Within r2SCAN+D3(BJ), Cs2PdTe2 [Pbam] is found to have an average volume per atom of 37.4 A^3/atom. Sn-site In in Nb$_{4}$SnC$_{2}$P [#187] (site fraction 1/4) was studied in r2SCAN meta-GGA, where its substitutional energy equals -0.16 eV. A neutral Y antisite on the Pb site in Y$_{5}$NiPb$_{3}$ [#193] (36-site supercell) was studied in optB88-vdW, where its near-Fermi-level density of states (DOS, window half-width ≈ 0.4 eV) equals 0.840 states/eV per atom. Within r2SCAN meta-GGA, a neutral Ta-site vacancy in Ta$_{2}$PdC [#166] (28-site supercell) is found to have an average outward movement of the atoms coordinating the defect site of 0.022 Å and a maximum change in position of a host atom of 0.244 Å. Within HSE06 hybrid DFT, the (10$\bar{1}$0) Nb$_{2}$CuZn$_{3}$ surface [#194] (8.7 Å thick film) is found to have a computed E$_{gap}$ of 0.00 eV. Within HSE06+D3, a 2D sheet of TeS$_{2}$ (tellurium disulfide) [#5] (number of layers: 2) is found to have an EA of 3.64 eV. Ni-site Cu in Rh$_{2}$NiAl [#225] (site fraction 1/8) was studied in DFT (PBEsol), where its substitutional energy equals -0.24 eV. the (110) MoCo$_{2}$Al surface [#123] (7.6 Å thick film) was studied in MS1 (remark: doubtful: it includes the strain energy of another functional's geometry), where its specific surface energy equals 2.99 J/m². Within DFT (PBEsol), the (11$\bar{2}$0) TlGeSbBr$_{6}$ surface [#149] (10.7 Å thick film) is found to have an EA of 4.15 eV. Within DFT (PBEsol), a neutral Fe antisite on the Sn site in ZrRuFeSn [#216] (32 atoms per supercell, pure elements as reference) is found to have an E$_{f}$ of 1.95 eV. A neutral Al-site vacancy (site 1 of 3) in Sr$_{2}$CaAg$_{2}$Al$_{7}$ [#12] (36 atoms per supercell, pure elements as reference) was studied in r2SCAN+D4 (remark: doubtful: it includes the strain energy of another functional's geometry), where its E$_{f}$ equals 1.50 eV. the (110) BaCa$_{2}$Mg surface [#99] (5.8 Å thick film) was studied in optPBE-vdW (remark: doubtful: it includes the strain energy of another functional's geometry), where its specific surface energy equals 0.46 J/m². Within HSE06 hybrid DFT, a neutral As vacancy (next to 3 Al and 1 Ga) in GaAl2As3 [Cmc21] (72-atom cell) is found to have a computed largest energy gap near the Fermi level of 1.023 eV and a computed HOMO-LUMO energy gap ΔE$_{HL}$ of 0.000 eV. Mn substituting for Ti in Tl2InTiCl6 [R-3] (1 in 4) was studied in r2SCAN+rVV10, where its total magnetization of the cell equals 7 Bohr magnetons and its maximum local spin moment equals 4.519 Bohr magnetons. The (010) surface of Zr2CrN3 [Immm] (4.5 Å film) was studied in DFT (PBEsol), where its mean nearest-neighbor separation equals 2.142 Å, its geometric slab thickness excluding atomic radii equals 2.725 Å and its separation of the closest pair of atoms equals 2.132 Å. FeCu2Al4 [R-3m] was studied in MS-B86bl, where its near-Fermi-level density of states (DOS, window half-width ≈ 0.2 eV) equals 0.330 states/eV per atom. Within HISS, a neutral Bi vacancy in a sheet of NiBi2F8 (33-atom cell) is found to have a computed HOMO-LUMO energy gap ΔE$_{HL}$ of 1.678 eV, a total magnetization of the cell of 7 Bohr magnetons and a maximum local spin moment of 2.343 Bohr magnetons. the (10$\bar{1}$1) TaCo$_{6}$Si$_{6}$ surface [#191] (7.3 Å thick film) was studied in r2SCAN meta-GGA, where its work function equals 5.07 eV. Within optPBE-vdW, Si-site As (site 3 of 3) in Ca$_{2}$RhPt$_{3}$Si$_{4}$ [#21] (site fraction 1/12) (remark: doubtful: it includes the strain energy of another functional's geometry) is found to have a substitutional energy of 0.48 eV. IrRhCoCu [#156] was studied in r2SCAN meta-GGA, where its total magnetic moment per atom equals 0.80 Bohr magnetons per atom. the (10$\bar{1}$1) Nb$_{3}$W$_{2}$Mo$_{2}$ surface [#166] (11.5 Å thick film) was studied in HSE06 hybrid DFT, where its computed E$_{gap}$ equals 0.00 eV. In-site Rh in orthorhombic lanthanum indium oxide (site fraction 1/8) was studied in DFT (PBEsol), where its substitutional energy equals 2.12 eV. the (100) MnPt$_{7}$Si$_{2}$ surface [#139] (5.9 Å thick film) was studied in r2SCAN+rVV10 (remark: not the ground state), where its near-Fermi-level density of states (DOS, window half-width ≈ 0.2 eV) equals 0.542 states/eV per atom, its DOS spin polarization near E$_{F}$ equals 1.54 % and its maximum local spin moment equals 4.383 Bohr magnetons. A (001)-oriented film of CuSn$_{2}$ (slab thickness of about 12 Å) was studied in DFT (PBEsol), where its near-Fermi-level density of states (DOS, window half-width ≈ 0.2 eV) equals 0.477 states/eV per atom. Within HSE12, LaAlTa$_{2}$O$_{8}$ [#3] is found to have a computed E$_{gap}$ of 5.73 eV. Within SOGGA11, a neutral Cu-site vacancy (site 1 of 2) in Ti$_{2}$IrPtCu$_{2}$Al$_{2}$ [#115] (32-site supercell) is found to have a near-Fermi-level density of states (DOS, window half-width ≈ 0.4 eV) of 0.575 states/eV per atom. Within PET-OMAD-S (machine-learned potential), a neutral In-on-Y antisite (site 2 of 2) in YIn3 [C2/m] (36-atom cell, In-rich) is found to have an E$_{f}$ of 0.53 eV. Within PBEsol+DMFT, vanadium-site Ge in Cu$_{3}$V$_{2}$O$_{8}$ (copper(II) orthovanadate) [#2] (site fraction 1/4) is found to have a largest long-lived d-shell local moment in the paramagnetic state of 0.846 Bohr magnetons and a max. instantaneous d moment of 0.950 Bohr magnetons. Zn-site Al in MgCdZnSe$_{3}$ [#44] (site fraction 1/5) was studied in r2SCAN meta-GGA, where its substitutional energy equals 0.98 eV. MgAuIn [#216] was studied in DFT (PBEsol), where its incompressibility equals 73 GPa. the (10$\bar{1}$0) ScZrIn surface [#194] (13.0 Å thick film) was studied in r2SCAN+D3(BJ)-ATM, where its work function equals 3.59 eV. ordered Zr$_{0.6}$Ti$_{0.4}$N [#139] was studied in HSE06 hybrid DFT, where its near-Fermi-level density of states (DOS, window half-width ≈ 0.4 eV) equals 0.343 states/eV per atom.